Computed values

r2SCAN run on TiNbAl [P63/mmc] finished: average DOS within approximately ±0.2 eV of the Fermi level = 0.416 states/eV per atom
r2SCAN+D3(BJ) run on H4CuBO4Cl [P4/n], neutral Cu vacancy, 44-atom cell, from the pure elements finished: formation energy = 3.8 eV
PBEsol run on V4Ni2P3 [Amm2] finished: mean atomic volume = 12 Å³/atom
HSE06 run on PdNi3 [C2/m], (010) surface, 7.7 Å film (remark: doubtful: the cells may be in different spin or electronic states, so their differences needn't come from the stated change) finished: net spin moment = 0.8 μB/atom
r2SCAN+rVV10 run on CeOsSi3 [I4mm], (100) surface, 6.2 Å film finished: average DOS within approximately ±0.2 eV of the Fermi level = 1.137 states/eV per atom
HISS run on ordered In0.2Al0.8P0.4As0.6(010) slab [Cm], film thickness 8.0 Å finished: valence band maximum below the vacuum level = 6.2 eV
PBEsol run on CaZn2Al2 [I4/mmm] finished: ΔE_f = -0.3 eV atom⁻¹
PBEsol run on Mg3Zn8Ga [Cm], neutral Mg vacancy (next to 4 Mg and 12 Zn), 36-atom cell, from the pure elements finished: formation energy = 1.0 eV
r2SCAN+D4 run on LaCu2F6(110) slab [C2/m], film thickness 7.4 Å finished: largest local magnetic moment (spin contribution) = 0.458 Bohr magnetons
r2SCAN+rVV10 run on cubic diamond (C), cobalt on a lattice site, 1 of 54 replaced finished: calculated largest energy gap near the Fermi level = 2.206 eV, calculated E_LUMO − E_HOMO = 0.000 eV; vs measured: undoped C (diamond, Fd-3m): band gap 5.5 eV (298 K)
HSE06 run on CsCrSe2(11-20) slab [R-3m], film thickness 5.8 Å finished: largest local magnetic moment (spin contribution) = 3.360 Bohr magnetons
PBEsol run on DyHg(110) slab [Pm-3m], film thickness 7.8 Å finished: net spin moment = 2.4 μB/atom